DFT results

formula	space group	functional	formation energy from the elements [eV per atom]
CuPN2	I-42d	r2SCAN+rVV10	-0.33
HfMo3O8	No. 156	r²SCAN	-2.50
ErCoH6	R-3m	r²SCAN	-0.33
Na2GeS3	Aea2	r²SCAN	-1.00
PbSb2Te4	No. 166	r2SCAN+rVV10	-0.23
LiGe2As2	No. 166	rev-vdW-DF2	-0.19
tolovkite (IrSbS)	-	HSE	-0.67
MgMo2(OH)Te4Br	No. 156	HSE06+D3	-0.87